Computed values

Ta3W2In (Cmcm); DFT (r2SCAN); magnetization M 0.00 μ_B/atom
Th4TiN5 (Immm); DFT (r2SCAN); magnetization M 0.00 μ_B/atom
B2Po2O7 (C2/m); DFT-PBEsol; magnetization M 0.00 μ_B/atom
Rb3K(TeO3)2 (P-3); r2SCAN+rVV10; magnetization M 0.00 μ_B/atom
Y7ThN8 (Fm-3m); DFT (r2SCAN); magnetization M 0.00 μ_B/atom
B2Se3 (Cc); DFT (r2SCAN); magnetization M 0.00 μ_B/atom
cubic double perovskite Sr2MgMoO6; DFT (r2SCAN); magnetization M 0.00 μ_B/atom
Pb2ZrTiO6 (P4mm); DFT (r2SCAN); magnetization M 0.00 μ_B/atom
ordered In0.9375Al0.0625N (I-43m); r2SCAN+rVV10; magnetization M 0.00 μ_B/atom
BeAl35C26As (Cm); DFT (r2SCAN); magnetization M 0.00 μ_B/atom
tetragonal Fe2B (I4/mcm); DFT (r2SCAN); magnetization M 1.55 μ_B/atom; vs observed: saturation moment per atom 1.27 μB (extrapolated to 0 K)
Ag35Se (P-6m2); DFT (r2SCAN); magnetization M 0.00 μ_B/atom